Formula; Space group; Case; Functional; Result
Ba2CdTeO6; #148; +2.4% biaxial strain in the (0001) plane; DFT (r2SCAN); "lattice parameter a 6.068 Å; cell length c 14.21 Å; theoretical density 6.715 g/cm3; average nearest-neighbour interatomic distance 2.160 Å; shortest Ba–neighbor distance in the first coordination shell 2.839 Å; longest Ba bond length in the first coordination shell 3.241 Å"
VTl2F4; #139; -; DFT (PBEsol); "lattice parameter a 4.021 Å; theoretical density 7.596 g/cm3; average nearest-neighbour interatomic distance 2.250 Å"